Crystal & Symmetry & Functional & Remark & Alloy formation enthalpy from the I4mm parent compounds LaCuSi$_{3}$ and LaOsSi$_{3}$ [meV atom⁻¹] \\
\hline
lanthanum copper osmium silicide La$_{2}$CuOsSi$_{6}$ & Amm2 & rMS-RPBEl & doubtful: it includes the strain energy of another functional's geometry & -22.86 \\